compound  case  functional  remark  result
H2O adsorbed on chlorinated α-Al2O3(0001), with 5.1 terminal Cl and 5.1 bridging OH per nm²  coverage 0.73 × 10¹⁴ cm⁻², molecular state  r2SCAN+rVV10  -  surface preparation energy (distortion to the adsorption geometry) 0.90 eV; adsorbate deformation energy 0.02 eV; adsorbate-slab interaction energy, excluding deformation energies -1.78 eV; nonlocal dispersion contribution to the adsorption energy -0.17 eV; ΔZPE of adsorption 0.12 eV; ω_max of the adsorbate (harmonic) 3740 cm^-1
Ge(110) with one H on each top Ge atom  etch step (*Ge)GeF3 + HF(g) + NH3(g) → *GeH + GeF4(g) + NH3(g) (HF breaking the last Ge-Ge back bond, with NH3 as the proton's relay; once the site has reacted with 2 HF), 1.36 nm² surface cell  r2SCAN+rVV10  this method missed its lab check on barriers; a higher saddle may lie on the way; a lower path may exist; the saddle covers only a later part of the step  activation barrier relative to the adsorbed state 0.72 eV; TS energy relative to separated reactants -0.34 eV